Crystal & Symmetry & Case & Functional & Remark & Result & expt. \\
\hline
ZrSe & No. 129 & - & HSE06+D3(BJ) & - & mean density of states in a window of roughly ±0.4 eV centred on E_F 0.444 states/eV per atom & - \\
Na2LiPO4 & I-42m & - & r²SCAN0+SOC & - & computed smallest valence-to-conduction band gap at the same k-point 7.431 eV & - \\
Mg2CdHgSe4 & No. 82 & - & GGA-PBEsol & - & lowest zone-center optical phonon frequency (negative if imaginary) 37.07 cm⁻¹ & - \\
Ca2ScNbO6 & No. 148 & - & DFT-LDA & - & computed energy gap 3.31 eV & - \\
SrLaAg2Si2 & P-3m1 & on the lattice of SrLaAg2Ge2 & GGA-PBEsol & doubtful: it relaxed to a cell whose proportions differ from the given one's by over 8% & lowest zone-center optical phonon frequency (negative if imaginary) 74.13 cm⁻¹ & - \\
MnGa2Sn6 & No. 189 & - & HSE & not the ground state & computed energy gap 0.00 eV & - \\
dimanganese boride & No. 140 & under 8 GPa pressure & LAK & - & computed energy gap 0.00 eV & Mn2B (phase not stated) at ambient pressure: band gap = 0 eV (a metal, no gap) \\
In2B2AsP3 & No. 156 & - & GGA-PBEsol & - & mean density of states in a window of roughly ±0.2 eV centred on E_F 0.358 states/eV per atom & - \\
tungsten diboride & No. 166 & - & LDA (VWN) & - & mean density of states in a window of roughly ±0.2 eV centred on E_F 0.299 states/eV per atom & - \\
Ca2ThTe4 & No. 65 & - & r²SCAN+D3(BJ)-ATM & - & orientationally averaged electronic relative permittivity ε_r,∞ 6.331; orientationally averaged refractive index in the long-wavelength limit 2.516 & - \\
LaAg2InO4 & No. 164 & - & PET-OMAD-S+D3(BJ) (machine-learned potential) & - & elastic stiffness constant C44 2.38 GPa; VRH Poisson's ratio 0.446 & - \\
Sn2O3 & C2/m & -1% biaxial strain in the (001) plane & HSE06+D3(BJ) & - & computed smallest valence-to-conduction band gap at the same k-point 2.413 eV; strain energy per atom 1.355 meV/atom; ⟨σ_∥⟩ (tension positive) -1.491 GPa & - \\
Sr2MgS3 & No. 164 & - & HSE & - & lowest zone-center optical phonon frequency (negative if imaginary) 89.44 cm⁻¹ & - \\
MoS2 & R-3m & on the lattice of HfS2 & vdW-DF & - & mean density of states in a window of roughly ±0.2 eV centred on E_F 0.992 states/eV per atom; ⟨v_F⟩ 1.703 10⁵ m/s; DOS spin polarization near E_F -9.29 %; maximum spin magnetic moment on a single atom 0.139 μB & - \\
BeTe & F-43m & - & OFR2 & - & mean atomic volume 22.4 Å³/atom & - \\
Mo3Rh & No. 225 & - & MS2 & - & mean density of states in a window of roughly ±0.2 eV centred on E_F 1.869 states/eV per atom; ⟨v_F⟩ 2.545 10⁵ m/s & - \\